DFT results

- P21/c HfO2 with 6.25% of the cations replaced by Dy, charge-balanced by O vacancies at 1.56% site concentration, relaxed lattice parameters and positions (zero stress), one Hf30Dy2O63 SQS, no configurational averaging: DFT (PBEsol) (remark: not checked against measurements) mean electronic dielectric constant 4.87
- otherwise Cl-covered Si(001)-2×1, reaction In(CH3)3(g) → In(CH3)2* + CH3* (dissociative adsorption) at the two atoms of one dimer (bare Si and bare Si), 2.36 nm² cell: HSE06-D3(BJ)//r2SCAN+rVV10 (remark: not checked against measurements) ΔE_rxn (separated reactants → product) -3.63 eV
- wurtzite GaN, interstitial silver atom, ground-state structure at each charge state q: DD-r2SCAN (remark: not checked against measurements) defect relaxation volume in charge state +2 at EF = E_VBM 20.1 Å³, defect relaxation volume in charge state +2 at EF = E_CBM 32.2 Å³, dE_f/dε_∥ ((001) biaxial strain, tension positive, charge state +2, EF = E_VBM) -402 meV/%, strain derivative of the defect formation energy for uniaxial stress along [100] (tensile strain positive), charge state +2, EF at the VBM, minimum over defect orientations -139 meV/%, max. dE_f/dε over orientations (uniaxial stress ∥ [100], tensile ε > 0, q = +2, EF = E_VBM) -127 meV/%
- the gas-phase ion-pair formation e⁻ + ZrCl2(NMe2)2 → ZrCl2(NMe2)⁺ + NMe2⁻ + e⁻: r2SCAN-D4//ωB97X-D3(BJ) (remark: not checked against measurements) reaction threshold energy from thermochemistry at 0 K 9.97 eV
- a-SiO2 with an OH site density of 4.1 sites/nm², inhibitor layer of tris(dimethylamino)(methyl)silane (bound by SiMe(NMe2)3 + H* → SiC5H15N2* + C2H7N), simulation cell cross-section 1.45 nm²: r2SCAN+rVV10 (remark: this method missed its lab check on layers' densities and losses; one patch of a glass that a learned potential made; the slab has a lower form) reaction energy per added molecule from 0 to 0.7 per nm² -1.49 eV, reaction energy per added molecule from 0.7 to 1.4 per nm² -1.20 eV, reaction energy per added molecule from 1.4 to 2.1 per nm² -0.68 eV
- single Ag atom on a pristine graphene monolayer without a substrate, at the top of the penetration barrier: r2SCAN+rVV10 distance from the sheet's mid-plane 0.71 Å, QB(Ag) 0.59 e, μ_Ag (Hirshfeld) 0.07 μ_B, net magnetic moment (spin) 1 μ_B, minimum Ag–C distance 2.02 Å, distortion energy of the sheet 13.89 eV
- lithium- and silicon-codoped wurtzite GaN, with 8.33% and 16.7% of cation sites occupied, respectively, relaxed lattice parameters and positions (zero stress), one Ga36Si8Li4N48 SQS, no configurational averaging: DFT (r2SCAN) (remark: not checked against measurements) squared thickness-mode coupling factor k_t² 1.5 %
- amorphous InGaZnO4 with a low mass density of 5.53 g cm⁻³, In atom (bonded to 4 O; to 5 O without the defect; 2.49 Å from the defect) at an O vacancy (charge 0; the missing O was bonded to 4 In; nearest metals In at 2.0 Å, In at 2.1 Å, In at 2.5 Å, In at 2.5 Å and Ga at 3.5 Å): HSE06 on r2SCAN geometries (remark: such values missed their lab check, which had only other elements; a learned potential made the glass) QCC C_Q for In-115 299 MHz
- free pair of neutral rhodium and lutetium atoms, lowest electronic state found, interaction energy divided by the bare nuclear Coulomb repulsion: scalar-relativistic r2SCAN (remark: not checked against measurements) interatomic screening function at 0.8 Å separation 0.0106, interatomic screening function at 0.9 Å separation 0.00692, interatomic screening function at 1 Å separation 0.00453, interatomic screening function at 1.1 Å separation 0.00297, interatomic screening function at 1.2 Å separation 0.00192, interatomic screening function at 1.3 Å separation 0.00121
- ZnO (P63mc) with Ta on 2.08% of the Zn sites (8.8×10²⁰ cm⁻³), periodic array of neutral dopants, at the undoped r2SCAN lattice, site symmetry 3m, no spin-orbit coupling: LAK on r2SCAN geometries (remark: not checked against measurements) VBM shift upon doping, with host-core alignment -0.038 eV, spectral weight PKm(k) of the valence band edge state 82 %, Ta share of the VB edge 0.1 %
- HCl + Si(OH)3(NHSiH3) → SiH3(NH2) + SiCl(OH)3 (in water), undissociated solutes at 1 mol L⁻¹ in pure water, no explicit solvent molecules: ωB97M-V/SMD//B3LYP-D4 (remark: checked against only a few measurements) G(products) − G(reactants) at 25 °C -27.7 kJ/mol, electronic reaction energy -24.5 kJ/mol
- gallium- and scandium-doped Pca2_1 ZrO2 with the two dopants on 3.12% and 3.12% of the cation sites respectively and 1.56% of the O sites vacant for charge compensation, relaxed lattice parameters and positions (zero stress), one Zr30GaScO63 SQS, no configurational averaging: r2SCAN+rVV10 mean Z* of Ga 3.44 e, mean Z* of Zr 5.34 e, mean Z* of Sc 4.02 e, mean Z* of O -2.66 e
- TiN(100) (clean surface), reaction [C2H3O2]* + Ru(C6H6)(chd) → [C2H3O2]Ru(C6H6)* + chd (Ru(C6H6)(chd) = (benzene)(1,3-cyclohexadiene)ruthenium) at a full inhibitor layer of acetic acid (bound by AcOH → C2H3O2* + ½ H2; 5.6 per nm²), simulation cell cross-section 1.78 nm²: optB88-vdW//r2SCAN+rVV10 (remark: not checked against measurements; a higher saddle may lie on the way; from a constrained structure, not a true saddle; the constraint may raise the top) ETS relative to the separated reactants 3.68 eV, energy barrier with respect to the adsorbed state 4.37 eV
- (010) YF3 surface, reaction Y* + F* + H(Me2amd)(g) → Y(Me2amd)* + HF(g) (Me2amd = N,N'-dimethylacetamidinate) at a top Y atom (originally bonded to 8 F), 1.66 nm^2 surface supercell: RPBE//r2SCAN+rVV10 (remark: not checked against measurements) ΔE_uptake of the ligand 1.54 eV
- cleavage of the Ge–Ge bond in the Ge cluster model Ge(GeH3)2F-GeH3 by aqueous HF2⁻, microsolvated by 3 extra waters, 1 mol/L etchant, associative route: PBE0-D3(BJ)/SMD//B3LYP-D4 (remark: this method missed its lab check; no saddle was found, so a constrained structure stands in for it) Gibbs free energy of the first transition state (Ge-F bond formation) relative to the separated reactants at 25 °C 47.3 kJ/mol
- Rh(CH2CHCH2)(CO)2* on Rh(211): RPBE//rev-vdW-DF2 (remark: the same calculation in rev-vdW-DF2 missed its lab check) binding energy to the surface (negative if bound) -2.30 eV, formation energy (reference phases: Rh(s), CH4(g), H2O(g), H2(g)) 5.42 eV
- amorphous indium gallium zinc oxide with an atomic ratio of In:Ga:Zn = 2:2:1, O atom (bonded to 2 In and 1 Ga at 1.81 to 2.50 Å), quenched structure 3, no defects: r2SCAN with semicore states (remark: such values missed their lab check; a learned potential made the glass) ¹⁷O quadrupole coupling constant (C_Q) 5.60 MHz
- free pair of neutral selenium and mercury atoms, lowest electronic state found, interaction energy divided by the bare nuclear Coulomb repulsion: scalar-relativistic r2SCAN (remark: not checked against measurements) interatomic screening function at 0.8 Å separation 0.0122, interatomic screening function at 0.9 Å separation 0.00841, interatomic screening function at 1 Å separation 0.00577, interatomic screening function at 1.1 Å separation 0.00396, interatomic screening function at 1.2 Å separation 0.00273, interatomic screening function at 1.3 Å separation 0.00188
- P6_3mc GaN with a substitutional O_N concentration of 9.2×10²⁰ cm⁻³ (2.08% of N sites), periodically repeated neutral impurity with 3m point symmetry, at the pure host's r2SCAN lattice constants: DFT (r2SCAN) (remark: not checked against measurements) mean O nearest-neighbour bond length 2.023 Å, shortest bond length around O 2.021 Å, longest O nearest-neighbor bond length 2.030 Å, O off-center displacement 0.00 Å, mean radius R1 of the replaced atom's first coordination shell in the dopant-free host 1.948 Å
- cubic diamond (C), substitutional gallium dopant, total magnetization (μB): 1 for q = 0, 0 for q = -1: DD-r2SCAN mass-weighted atomic displacement between the relaxed 0 and -1 charge states 0.52 amu^½ Å, maximum atomic displacement between charge states 0 and -1 0.05 Å
- amorphous indium gallium zinc oxide with an atomic ratio of In:Ga:Zn = 10:1:1, Ga atom (bonded to 4 O at 1.81 to 1.88 Å), quenched structure 1, no defects: r2SCAN with semicore states (remark: such values missed their lab check; a learned potential made the glass; the sign means little, as η is near 1) ⁷¹Ga QCC (C_Q) 16.2 MHz
- Mo(110) surface with a 1/2 ML (2×1) oxygen overlayer in threefold sites, surface Mo atom (bonded to 2 O, H and 10 Mo; 1.1 Å below the adsorbate-free surface's top heavy atom; one of 3 alike) beside reacted trisilylamine (split into H6NSi3 (on Mo and O) and 3 × H (on Mo)), θ = 0.89 nm⁻²: r2SCAN on r2SCAN+rVV10 geometries (remark: other products may be lower) Mo Bader charge (ground state) 0.76 e, final-state Bader charge of Mo, including the core-hole charge 0.29 e, highest minus lowest initial-state Mo 3d5/2 core-level shift (CLS) among like atoms 0.12 eV
- zinc blende InP, native indium interstitial, charge +2, spin 1/2, about Td symmetry, nucleus: P with 4 In at 2.55 Å, 10.55 Å from the atom with the most spin, mean of 12 alike: PBEsol on HSE06 geometries atomic spin population (Voronoi partitioning) 0.004 electrons
- reaction of CuI with SiH4 to form Cu(SiH3) and HI in the gas phase: transition-state theory with Eckart tunneling on PBE0-D3(BJ)//ωB97X-D3(BJ) (remark: not checked against measurements) log10 k_HPL at 100 °C (k in cm³/molecule/s) -22.8, log10 k_HPL at 200 °C (k in cm³/molecule/s) -19.8, log10 k_HPL at 300 °C (k in cm³/molecule/s) -18.0, log10 k_HPL at 400 °C (k in cm³/molecule/s) -16.8